Simulation summary

diamond cubic Si, Te–Bi defect pair ($\mathrm{Te_{Si}}$–$\mathrm{Bi_{Si}}$), ground-state structure at each charge state q; hybrid DFT (HSE06); transition level above the valence band top at a hydrostatic volume change of -1.5% (+1/0) 1.020 eV; transition level above the valence band top at a hydrostatic volume change of +1.5% (+1/0) 1.051 eV; transition level above the valence band top at -2% biaxial strain in the (001) plane in the most favourable orientation (+1/0) 0.868 eV; transition level above the valence band top at -1% strain under uniaxial stress along [110] in the most favourable orientation (+1/0) 0.954 eV; transition level above the valence band top at +1% strain under uniaxial stress along [110] in the most favourable orientation (+1/0) 1.002 eV
bare Re(0001), ordered monolayer of the phosphonic acid C8H19O3P (R-PO(OH)2 → RPO3H* + ½ H2, R = octyl), 4.36 molecules per nm², 2 per cell; r²SCAN+rVV10 on rev-vdW-DF2 geometries (remark: this kind of calculation missed its lab check; such changes were mostly too negative); change in work function on coating -2.62 eV
Ge-I, In–Al defect pair ($\mathrm{In_{Ge}}$–$\mathrm{Al_{Ge}}$), overall spin moment 1 μB when the defect charge is -1, 0 μB when it is -2; HISS (remark: the pair isn't bound at some charges; such barriers missed their lab check, and real ones can be far lower); classical capture barrier from the configuration-coordinate curves (electron capture at charge -1) 0.08 eV; Marcus capture barrier (electron capture at charge -1) 0.10 eV; Marcus capture barrier (hole capture at charge -2) 0.22 eV
hexagonal La$_2$O$_3$ (space group P$\bar{3}$m1), O interstitial, overall spin moment 1 μB when the defect charge is -1, 0 μB when it is -2; hybrid DFT (HSE06) (remark: one charge is never the lowest (negative U)); mass-weighted displacement ΔQ between the charge states (-1/-2) 4.12 amu^½ Å; largest displacement of an atom between the charge states (-1/-2) 0.20 Å